Simulation summary

According to HSE06 with spin-orbit coupling, sodium tin phosphide (NaSn3P3) in Pmc21 has an excess of the least direct gap over the band gap by HSE06 with spin-orbit coupling of 0.25 eV and a narrowing of HSE06's band gap by spin-orbit coupling of 0.00 eV.
At the HSE06 with spin-orbit coupling level, Mg2PbSnP4 in I-4 shows an excess of the least direct gap over the band gap by HSE06 with spin-orbit coupling of 0.00 eV and a narrowing of HSE06's band gap by spin-orbit coupling of 0.01 eV.
According to HSE06 with spin-orbit coupling, SSiTe in I212121 has an excess of the least direct gap over the band gap by HSE06 with spin-orbit coupling of 0.01 eV and a narrowing of HSE06's band gap by spin-orbit coupling of -0.02 eV.
At the HSE06 with spin-orbit coupling level, strontium magnesium antimonide (SrMg2Sb2) in P-3m1 shows an excess of the least direct gap over the band gap by HSE06 with spin-orbit coupling of 0.71 eV and a narrowing of HSE06's band gap by spin-orbit coupling of 0.23 eV.
According to HSE06 with spin-orbit coupling, lithium calcium antimonide (LiCaSb) in F-43m has an excess of the least direct gap over the band gap by HSE06 with spin-orbit coupling of 0.71 eV and a narrowing of HSE06's band gap by spin-orbit coupling of 0.22 eV.
At the HSE06 with spin-orbit coupling level, magnesium platinum oxide (MgPt3O6) in Cmmm shows an excess of the least direct gap over the band gap by HSE06 with spin-orbit coupling of 0.04 eV and a narrowing of HSE06's band gap by spin-orbit coupling of 0.11 eV.
At the HSE06 with spin-orbit coupling level, lead tin telluride (PbSnTe2) in R-3m shows an excess of the least direct gap over the band gap by HSE06 with spin-orbit coupling of 0.00 eV and a narrowing of HSE06's band gap by spin-orbit coupling of 0.60 eV.
According to HSE06 with spin-orbit coupling, Sr3Al2As4 in C2/c has an excess of the least direct gap over the band gap by HSE06 with spin-orbit coupling of 0.00 eV and a narrowing of HSE06's band gap by spin-orbit coupling of 0.03 eV.
According to HSE06 with spin-orbit coupling, barium bismuth oxide (Ba5Bi5O13) in C2 has an excess of the least direct gap over the band gap by HSE06 with spin-orbit coupling of 0.00 eV and a narrowing of HSE06's band gap by spin-orbit coupling of 0.08 eV.
At the HSE06 with spin-orbit coupling level, Cu2HgSnTe4 in I-42m shows an excess of the least direct gap over the band gap by HSE06 with spin-orbit coupling of 0.00 eV and a narrowing of HSE06's band gap by spin-orbit coupling of 0.25 eV.
According to HSE06 with spin-orbit coupling, CsF4IO in Pnma has an excess of the least direct gap over the band gap by HSE06 with spin-orbit coupling of 0.00 eV and a narrowing of HSE06's band gap by spin-orbit coupling of 0.16 eV.
At the HSE06 with spin-orbit coupling level, Ga2SnTe in I-42d shows an excess of the least direct gap over the band gap by HSE06 with spin-orbit coupling of 0.00 eV and a narrowing of HSE06's band gap by spin-orbit coupling of 0.20 eV.
At the HSE06 with spin-orbit coupling level, ordered Sb2Te2.5S0.5 in Cm shows an excess of the least direct gap over the band gap by HSE06 with spin-orbit coupling of 0.00 eV and a narrowing of HSE06's band gap by spin-orbit coupling of 0.27 eV.
At the HSE06 with spin-orbit coupling level, As4Ba3Si2 in C2/c shows an excess of the least direct gap over the band gap by HSE06 with spin-orbit coupling of 0.07 eV and a narrowing of HSE06's band gap by spin-orbit coupling of 0.01 eV.
According to HSE06 with spin-orbit coupling, Bi4Se7Si in P-3m1 has an excess of the least direct gap over the band gap by HSE06 with spin-orbit coupling of 0.00 eV and a narrowing of HSE06's band gap by spin-orbit coupling of 0.58 eV.
According to HSE06 with spin-orbit coupling, Ag3S2SbSe2 in C2 has an excess of the least direct gap over the band gap by HSE06 with spin-orbit coupling of 0.00 eV and a narrowing of HSE06's band gap by spin-orbit coupling of 0.01 eV.
At the HSE06 with spin-orbit coupling level, wurtzite-stannite Cu2HgS4Si shows an excess of the least direct gap over the band gap by HSE06 with spin-orbit coupling of 0.00 eV and a narrowing of HSE06's band gap by spin-orbit coupling of 0.00 eV.
At the HSE06 with spin-orbit coupling level, ordered Cd0.25Zn0.75Se in P-43m shows an excess of the least direct gap over the band gap by HSE06 with spin-orbit coupling of 0.00 eV and a narrowing of HSE06's band gap by spin-orbit coupling of 0.14 eV.
According to HSE06 with spin-orbit coupling, lithium tin selenide (Li2Sn2Se3) in C2/m has an excess of the least direct gap over the band gap by HSE06 with spin-orbit coupling of 0.51 eV and a narrowing of HSE06's band gap by spin-orbit coupling of 0.04 eV.
According to HSE06 with spin-orbit coupling, pyrite-type PtSb2 has an excess of the least direct gap over the band gap by HSE06 with spin-orbit coupling of 0.24 eV and a narrowing of HSE06's band gap by spin-orbit coupling of -0.05 eV.
According to HSE06 with spin-orbit coupling, InS in I4/mmm has an excess of the least direct gap over the band gap by HSE06 with spin-orbit coupling of 1.04 eV and a narrowing of HSE06's band gap by spin-orbit coupling of 0.00 eV.
At the HSE06 with spin-orbit coupling level, cesium selenide (Cs2Se2) in Pbam shows an excess of the least direct gap over the band gap by HSE06 with spin-orbit coupling of 0.08 eV and a narrowing of HSE06's band gap by spin-orbit coupling of 0.03 eV.
According to HSE06 with spin-orbit coupling, BiAuO2 in C2/c has an excess of the least direct gap over the band gap by HSE06 with spin-orbit coupling of 0.30 eV and a narrowing of HSE06's band gap by spin-orbit coupling of 0.27 eV.
At the HSE06 with spin-orbit coupling level, bismuth gallium sulfide (Bi3GaS6) in Cmc21 shows an excess of the least direct gap over the band gap by HSE06 with spin-orbit coupling of 0.12 eV and a narrowing of HSE06's band gap by spin-orbit coupling of 0.60 eV.